Calculations on Rh5Cu in P4/mmm, tetragonal (external pressure of 4 GPa) with DFT-PBEsol yield a D(E) averaged from about 0.2 eV below to about 0.2 eV above E_F of 1.257 states/eV per atom.
With DFT-PBEsol, we obtain for Sc2TiAlO in P4/mmm, tetragonal a D(E) averaged from about 0.2 eV below to about 0.2 eV above E_F of 0.712 states/eV per atom, a Voigt–Reuss–Hill shear modulus of 71.99 GPa, a modulus of elasticity (Hill average) of 181.0 GPa, a second-order elastic constant C11 of 214.4 GPa, a second-order elastic constant C12 of 50.84 GPa and a second-order elastic constant C13 of 87.77 GPa.
Calculations on ZrVGa in P4/nmm (on the lattice of ZrVSi) with DFT-HSE06 yield a D(E) averaged from about 0.2 eV below to about 0.2 eV above E_F of 0.577 states/eV per atom.
Calculations on CrAu2Pd in P4/mmm, tetragonal with DFT-HSE06 yield a D(E) averaged from about 0.2 eV below to about 0.2 eV above E_F of 0.308 states/eV per atom, a spin polarization near E_F of 52.27 %, a Voigt–Reuss–Hill shear modulus of 48.40 GPa, a modulus of elasticity (Hill average) of 129.7 GPa, a second-order elastic constant C11 of 174.9 GPa and a second-order elastic constant C12 of 103.1 GPa.
Calculations on TaNiCu in P-6m2, hexagonal with DFT-PBEsol yield a D(E) averaged from about 0.2 eV below to about 0.2 eV above E_F of 0.668 states/eV per atom, a Fermi velocity averaged over the Fermi surface of 4.497 10⁵ m/s, a Voigt–Reuss–Hill shear modulus of 81.19 GPa, a modulus of elasticity (Hill average) of 216.6 GPa, a second-order elastic constant C11 of 353.7 GPa and a second-order elastic constant C12 of 184.2 GPa.
Calculations on Ti3Ir2NiGa3 in P-62m, hexagonal with r²SCAN+rVV10 yield a D(E) averaged from about 0.2 eV below to about 0.2 eV above E_F of 0.209 states/eV per atom.
Calculations on SrAgGaN in P4/nmm, tetragonal (fixed SrCuGaN cell) with SCAN (remark: doubtful) yield a D(E) averaged from about 0.2 eV below to about 0.2 eV above E_F of 0.215 states/eV per atom.
With DFT-r2SCAN, we obtain for MoGeAs in P4/nmm, tetragonal a D(E) averaged from about 0.2 eV below to about 0.2 eV above E_F of 0.741 states/eV per atom, a Drude ħω_p (rms average over x, y and z) of 3.685 eV, an in-plane Drude plasma frequency of 4.008 eV, an unscreened plasma frequency along c of 2.932 eV, a directionally averaged resistivity–mean free path product of 12.85 10⁻¹⁶ Ω m² and a resistivity–mean free path product in the basal plane of 11.10 10⁻¹⁶ Ω m².
Calculations on Zr2NiPb in P2_1/m, monoclinic (fixed Zr2NiGe cell) with r²SCAN+rVV10 yield a D(E) averaged from about 0.2 eV below to about 0.2 eV above E_F of 0.844 states/eV per atom.
With DFT-PBEsol, we obtain for Sc2SbTe in R-3m (on the lattice of Sc2SbSe) a D(E) averaged from about 0.2 eV below to about 0.2 eV above E_F of 0.444 states/eV per atom, a Fermi velocity averaged over the Fermi surface of 5.657 10⁵ m/s, a Drude ħω_p (rms average over x, y and z) of 4.732 eV, an in-plane Drude plasma frequency of 4.789 eV, an unscreened plasma frequency along c of 4.616 eV and a directionally averaged resistivity–mean free path product of 14.62 10⁻¹⁶ Ω m².
Calculations on Co2HfSi2 in I4/mmm, tetragonal (biaxial ε_∥ = +3%, (100) plane) with DFT-HSE06 yield a D(E) averaged from about 0.2 eV below to about 0.2 eV above E_F of 0.297 states/eV per atom, a ΔE vs. the undeformed cell of 26.78 meV atom⁻¹ and an average in-plane stress (tensile positive) of 10.70 GPa.
With DFT-r2SCAN, we obtain for SrAg in Pm-3m (on the lattice of SrMg) a D(E) averaged from about 0.2 eV below to about 0.2 eV above E_F of 0.903 states/eV per atom, a Fermi velocity averaged over the Fermi surface of 5.650 10⁵ m/s, a Drude ħω_p (rms average over x, y and z) of 5.354 eV and a directionally averaged resistivity–mean free path product of 12.34 10⁻¹⁶ Ω m².